Simulation summary

Crystal & Space group & System & Theory & Remark & Total spin moment m$_s$ of the cell [μ_B] & Largest on-site spin moment [μ_B] \\
\hline
Hf$_2$S$_3$Se & P3m1 & Cl$_{S}$ defect (site 3 of 3), substituted fraction x = 1/12 & r2SCAN & doubtful: the moment doesn't fit the electron count, so bands are partly filled on this k-mesh & 0.548 & 0.067 \\
LiGdSe$_2$ & R$\bar{3}$m & Zr$_{Gd}$ defect, substituted fraction x = 1/7 & PBEsol & doubtful & 41.8 & 6.755 \\
ZrGe3Si2N8 & R-3m & neutral Si vacancy, 28-atom cell & PBE & doubtful: the moment doesn't fit the electron count, so bands are partly filled on this k-mesh & 0.815 & 0.222 \\
InAl$_4$Sb$_5$ & P1 & V$_{Al}$ (q = 0) defect (site 3 of 4), 30-atom supercell & HSE06 & doubtful: differences from other cells or methods may come from unequal k-meshes, smearings or other settings & 0.001 & 0.000 \\
SrPbGeO$_4$ & P2$_1$2$_1$2$_1$ & N$_{O}$ defect (site 1 of 4), substituted fraction x = 1/16 & PBE+D3 & - & 1 & 0.855 \\
In2AlGaAs3Sb & Pm & Fe substituting for Al, 1 in 4 & PBEsol & doubtful: the moment doesn't fit the electron count, so bands are partly filled on this k-mesh & 4.003 & 2.977 \\
Y3In2N5 & R-3m & Pb substituting for In, 1 in 6 & PBE & - & 0.938 & 0.138 \\
MgCdZn$_2$O$_4$ & Pm & Au$_{Zn}$ defect (site 1 of 2), substituted fraction x = 1/8 & LDA & - & 0.995 & 0.331 \\